Computed values

Within BEEF-vdW, MoCo2IrSi5 (Cm) is found to have a computed band gap E_g of 0.0 eV.

Within DFT-HSE06, Fe3PtNi4 (C2/m) ((010)-plane biaxial strain: -1.5%) is found to have a computed band gap E_g of 0.0 eV.